Simulation summary

C4H4CoN2O6V2 in C2/c by r2SCAN+rVV10 -> C rms displacement from equilibrium along a, ⟨u_a²⟩^(1/2), at 298 K 0.117 Å, rms displacement u_rms of C along [010] at T = 298 K 0.106 Å, rms vibrational amplitude of carbon in the c direction at 298 K 0.160 Å, O rms displacement from equilibrium along a, ⟨u_a²⟩^(1/2), at 298 K 0.104 Å, rms displacement u_rms of O along [010] at T = 298 K 0.117 Å, rms vibrational amplitude of oxygen in the c direction at 298 K 0.094 Å
Mn(H2PO4)2·2H2O in P21/c by r2SCAN+U+rVV10 -> P rms displacement from equilibrium along a, ⟨u_a²⟩^(1/2), at 298 K 0.104 Å, rms displacement u_rms of P along [010] at T = 298 K 0.095 Å, rms vibrational amplitude of phosphorus in the c direction at 298 K 0.085 Å, O rms displacement from equilibrium along a, ⟨u_a²⟩^(1/2), at 298 K 0.129 Å, rms displacement u_rms of O along [010] at T = 298 K 0.129 Å, rms vibrational amplitude of oxygen in the c direction at 298 K 0.117 Å